crystal  symmetry  case  functional  migration barrier for interstitial H along the easiest path [eV]
Ta4NbC5  I4/m  ion: H, by: interstitial, directions: 1  r2SCAN (on a learned potential's structures, which DFT didn't relax again where its forces were small, with any size correction from that potential's own relaxations)  0.48